GGA-PBE run on WNbS3Te [P3m1], Cl substituting for S (site 2 of 3), 1 in 12 (remark: doubtful) finished: density of electronic states g(E) within roughly 0.4 eV on either side of the Fermi level = 0.626 states/eV per atom
MACE-MPA-0 (machine-learned potential) run on Cd2ZrTiO6 [R3] finished: enthalpy of formation = -2.44 eV/atom